{"compound": "MgO", "space_group": "Fm-3m", "system": "Os on Mg's site, charge -1, spin 1/2, about D4h symmetry", "method": "HSE06", "net spin on all the Mg atoms [electrons]": 0.04, "net spin on all the O atoms [electrons]": 0.24, "net spin on all the Os atoms [electrons]": 0.72}